Within LDA, CaMg₅Se₆ in C2/m, monoclinic is found to have a hole effective mass (harmonic mean over directions) of 0.344 m_e.